First-principles data

Within SCAN, Ru5Pt2Si2Ge2 [P3m1, trigonal] (under 15 GPa) is found to have a density of electronic states g(E) within roughly 0.4 eV on either side of the Fermi level of 0.658 states/eV per atom. Ta4ReWTiMn [Pmm2, orthorhombic] was studied in r2SCAN, where its density of electronic states g(E) within roughly 0.4 eV on either side of the Fermi level equals 0.675 states/eV per atom. TiNb3S8 [P-3m1, trigonal] (-3% equibiaxial strain in (0001), other strain components zero) was studied in SOGGA11, where its density of electronic states g(E) within roughly 0.4 eV on either side of the Fermi level equals 0.442 states/eV per atom. Sc4Co2Sn5 [C2/m] (on the lattice of Y4Co2Sn5) was studied in PBEsol, where its density of electronic states g(E) within roughly 0.4 eV on either side of the Fermi level equals 0.712 states/eV per atom. Within BEEF-vdW, Ti7In4 [R-3m, rhombohedral] (+1% strain applied along the [0001] axis) is found to have a density of electronic states g(E) within roughly 0.4 eV on either side of the Fermi level of 1.312 states/eV per atom and a spin polarisation of the electronic states near the Fermi level of -6.29 %. VMoNi14 [Imm2, orthorhombic] was studied in PBEsol, where its density of electronic states g(E) within roughly 0.4 eV on either side of the Fermi level equals 1.511 states/eV per atom. Co2Ni3PtSi6 [Pm, monoclinic] was studied in r2SCAN-L, where its density of electronic states g(E) within roughly 0.4 eV on either side of the Fermi level equals 0.279 states/eV per atom. OsP6O12 [R-3, rhombohedral] was studied in rev-vdW-DF2, where its density of electronic states g(E) within roughly 0.4 eV on either side of the Fermi level equals 0.290 states/eV per atom, its spin polarisation of the electronic states near the Fermi level equals 30.41 % and its max. atomic spin moment m_s equals 1.314 μ_B.